DFT results

- trigonal RbPtIrO6 (P312, #149): DFT (r2SCAN) electron effective mass m* 1.30 m₀